Calculated properties

When CaIn4SnS8 [R3m] is calculated with r2SCAN+rVV10, the vibrational Helmholtz free energy at 50 K is 31 meV atom⁻¹, the vibrational Helmholtz free energy at 100 K is 26 meV atom⁻¹, the vibrational Helmholtz free energy at 200 K is 6 meV atom⁻¹, the vibrational Helmholtz free energy at 298 K is -26 meV atom⁻¹, the vibrational Helmholtz free energy at 600 K is -164 meV atom⁻¹ and the vibrational Helmholtz free energy at 1000 K is -407 meV atom⁻¹.

We ran r2SCAN+rVV10 and r2SCAN on InAgSeS [Cc] (remark: signs depend on the cell's orientation) and found that its e31 coefficient is -0.09 C m⁻², its e32 coefficient is 0.32 C m⁻², its e33 coefficient is 0.13 C m⁻² and its e35 coefficient is 0.07 C m⁻².

When Ti5CN4 [R-3m] is calculated with r2SCAN, the Drude plasma frequency in the a direction is 6.7 eV and the c-axis plasma frequency is 6.1 eV.

When Ni3Sn-type InTi3 (at T = 600 K) is calculated with r2SCAN (remark: metallic, and in good metals electrons carry most of the heat; by r2SCAN, their part is 10 W/(m K) at 300 K; the lattice part leaves out scattering by electrons, so may be too high), the κ_lat (a axis) is 3.8 W/(m·K), the lattice thermal conductivity along the b axis is 3.8 W/(m·K) and the lattice thermal conductivity along the c axis is 6.0 W/(m·K).